compound; system; theory; remark; result
an extra S atom in amorphous WSi2; mean over cells, without zero-point energy; r2SCAN; "not checked against measurements; a most stable site has a host atom moved to another place, and a lower one may have been missed; a learned potential made the glass"; E_sol (most stable site, per atom, vs. triplet S2 gas) -0.72 eV
added sulfur atom in amorphous Ti42Si8N50; one cell, deepest site, neighbors: Ti (2.37 Å), Ti (2.48 Å), Ti (2.53 Å), Ti (2.57 Å), ZPE excluded; PBEsol on rescaled r²SCAN geometries; "not checked against measurements; a site's energy may be too low, if the glass itself settled; a most stable site has a host atom moved to another place, and a lower one may have been missed; a learned potential made the glass"; E_sol (most stable site, per atom, vs. triplet S2 gas) -3.16 eV
added carbon atom in amorphous TaC; averaged over supercells, no ZPE correction; PBEsol on rescaled r²SCAN geometries; "not checked against measurements; the glass itself settled at a site, which makes this unsure; a cell of the glass isn't fully settled; a most stable site has a host atom moved to another place, and a lower one may have been missed; a learned potential made the glass"; Es at the most stable site per atom (diamond reference) -0.36 eV
added carbon atom in amorphous Ta4N; one periodic cell, energetically preferred site, d(Ta) = 2.14, 2.16, 2.21, 2.24, 2.27, 2.30 Å, ZPE-uncorrected; PBEsol on rescaled r²SCAN geometries; "not checked against measurements; the glass itself settled at a site, which makes this unsure; a learned potential made the glass"; Es at the most stable site per atom (diamond reference) -1.67 eV
added oxygen atom in amorphous Mo36Si18N46; averaged over supercells, no ZPE correction; RPBE on rescaled r²SCAN geometries; "not checked against measurements; a most stable site has a host atom moved to another place, and a lower one may have been missed; a learned potential made the glass"; E_sol (most stable site, per atom, vs. triplet O2 gas) -2.84 eV
added nitrogen atom in amorphous Ta50N32O18; single supercell, most stable site, Ta neighbour distances 2.12, 2.16, 2.17, 2.23, 2.35 Å, ZPE-uncorrected; PBEsol on rescaled r²SCAN geometries; "not checked against measurements; a most stable site has a host atom moved to another place, and a lower one may have been missed; a learned potential made the glass"; absorption energy per atom at the most stable site relative to N2 gas -2.11 eV
added hydrogen atom in amorphous Ti47N33O20; one cell, deepest site, neighbors: Ti (1.84 Å), Ti (1.92 Å), Ti (1.95 Å), Ti (2.19 Å), ZPE excluded; r2SCAN; "not checked against measurements; a learned potential made the glass"; absorption energy per atom at the most stable site relative to H2 gas -0.52 eV
added oxygen atom in amorphous Ti42C17N41; single supercell, most stable site, Ti/Ti/N neighbours at 1.75/1.94/2.55 Å, ZPE-uncorrected; RPBE on rescaled r²SCAN geometries; "not checked against measurements; a cell of the glass isn't fully settled; a learned potential made the glass"; E_sol (most stable site, per atom, vs. triplet O2 gas) -3.35 eV
added argon atom in amorphous Ti35Al15N50; averaged over supercells, no ZPE correction; RPBE on rescaled r²SCAN geometries; "not checked against measurements; a site's energy may be too low, if the glass itself settled; a cell of the glass isn't fully settled; a most stable site has a host atom moved to another place, and a lower one may have been missed; the glass itself settled at a site, which makes this unsure; a learned potential made the glass"; dissolution energy at the most stable site per atom, from Ar gas 2.89 eV
added carbon atom in amorphous Ru70Ta30; averaged over supercells, no ZPE correction; r2SCAN; "not checked against measurements; a learned potential made the glass"; Es at the most stable site per atom (diamond reference) -0.20 eV
added carbon atom in amorphous Ru37Ta37N26; averaged over supercells, no ZPE correction; r2SCAN; "not checked against measurements; a cell of the glass isn't fully settled; a learned potential made the glass"; Es at the most stable site per atom (diamond reference) -0.38 eV
added fluorine atom in amorphous Ta50C25N25; one cell, most stable site, distances to neighboring Ta atoms 2.12, 2.16 and 2.52 Å, without ZPE correction; r2SCAN; "not checked against measurements; a site's energy may be too low, if the glass itself settled; a most stable site has a host atom moved to another place, and a lower one may have been missed; a learned potential made the glass"; absorption energy per atom at the most stable site relative to F2 gas -4.02 eV
an extra Br atom in amorphous TiSi; in one cell, at the most stable site, with nearby atoms Ti 2.56, Ti 2.58, Ti 2.61, Ti 2.62, Ti 2.77, Ti 2.83 Å away, without zero-point energy; PBEsol on rescaled r²SCAN geometries; "not checked against measurements; a site's energy may be too low, if the glass itself settled; a most stable site has a host atom moved to another place, and a lower one may have been missed; a learned potential made the glass"; absorption energy per atom at the most stable site relative to Br2 gas 0.16 eV
an extra C atom in amorphous Ta4N5; mean over cells, without zero-point energy; PBEsol on rescaled r²SCAN geometries; "not checked against measurements; a most stable site has a host atom moved to another place, and a lower one may have been missed; a cell of the glass isn't fully settled; a learned potential made the glass"; Es at the most stable site per atom (diamond reference) -0.48 eV
an extra C atom in amorphous Ti47N33O20; in one cell, at the most stable site, with nearby atoms Ti 2.07, Ti 2.21, Ti 2.26, Ti 2.27, Ti 2.31, Ti 2.62 Å away, without zero-point energy; PBEsol on rescaled r²SCAN geometries; "not checked against measurements; a site's energy may be too low, if the glass itself settled; a most stable site has a host atom moved to another place, and a lower one may have been missed; a learned potential made the glass"; Es at the most stable site per atom (diamond reference) -0.87 eV
added fluorine atom in amorphous Al60Ti40; one cell, deepest site, neighbors: Ti (2.00 Å), Ti (2.03 Å), Ti (2.06 Å), Ti (2.08 Å), ZPE excluded; r2SCAN; "not checked against measurements; a learned potential made the glass"; absorption energy per atom at the most stable site relative to F2 gas -3.83 eV
added fluorine atom in amorphous W36Si14N50; single supercell, most stable site, W/W/N neighbours at 2.10/2.17/2.45 Å, ZPE-uncorrected; RPBE on rescaled r²SCAN geometries; "not checked against measurements; a cell of the glass isn't fully settled; a learned potential made the glass"; absorption energy per atom at the most stable site relative to F2 gas -3.29 eV
an extra Cl atom in amorphous TaC; in one cell, at the most stable site, with nearby atoms Ta 2.57, Ta 2.62, Ta 2.73, C 2.79, Ta 2.81, C 2.85, C 2.89, C 2.94, Ta 3.15 Å away, without zero-point energy; PBEsol on rescaled r²SCAN geometries; "not checked against measurements; the glass itself settled at a site, which makes this unsure; a cell of the glass isn't fully settled; a most stable site has a host atom moved to another place, and a lower one may have been missed; a learned potential made the glass"; absorption energy per atom at the most stable site relative to Cl2 gas -1.64 eV
added boron atom in amorphous WSi2; in one cell, at the most stable site, with nearby atoms Si 2.20, W 2.23, Si 2.37, Si 2.37, W 2.39, W 2.41, W 2.45 Å away, without zero-point energy; PBEsol on rescaled r²SCAN geometries; "not checked against measurements; the glass itself settled at a site, which makes this unsure; a site's energy may be too low, if the glass itself settled; a most stable site has a host atom moved to another place, and a lower one may have been missed; a learned potential made the glass"; E_sol per atom at the most stable site, α-rhombohedral B reference -0.34 eV
an extra He atom in amorphous WN; in one cell, at the most stable site, with nearby atoms N 2.18, N 2.20, N 2.40, W 2.68, W 2.81, W 2.93, W 3.00, W 3.01, W 3.07, W 3.10, W 3.28, W 3.40 Å away, without zero-point energy; r2SCAN; "not checked against measurements; a learned potential made the glass"; dissolution energy at the most stable site per atom, from He gas 0.85 eV
added nitrogen atom in amorphous Ru70Ta30; in one cell, at the most stable site, with nearby atoms Ta 2.05, Ta 2.09, Ru 2.10, Ta 2.13, Ru 2.14 Å away, without zero-point energy; RPBE on rescaled r²SCAN geometries; "not checked against measurements; a learned potential made the glass"; absorption energy per atom at the most stable site relative to N2 gas -0.62 eV
added oxygen atom in amorphous Ti60Ni40; one periodic cell, energetically preferred site, d(Ti) = 1.99, 2.07, 2.07, 2.11, 2.14, 2.19 Å, ZPE-uncorrected; r2SCAN; "not checked against measurements; a learned potential made the glass"; E_sol (most stable site, per atom, vs. triplet O2 gas) -5.92 eV
added fluorine atom in amorphous Ti42C17N41; one cell, most stable site, distances to neighboring Ti atoms 2.06, 2.10 and 2.20 Å, without ZPE correction; r2SCAN; "not checked against measurements; a site's energy may be too low, if the glass itself settled; a cell of the glass isn't fully settled; a most stable site has a host atom moved to another place, and a lower one may have been missed; a learned potential made the glass"; absorption energy per atom at the most stable site relative to F2 gas -4.63 eV
added chlorine atom in amorphous Ru72B28; one periodic cell, energetically preferred site, d(Ru) = 2.30, 2.30, 2.32, 2.33, 2.49, 2.85 Å, ZPE-uncorrected; RPBE on rescaled r²SCAN geometries; "not checked against measurements; a most stable site has a host atom moved to another place, and a lower one may have been missed; a learned potential made the glass"; absorption energy per atom at the most stable site relative to Cl2 gas 2.44 eV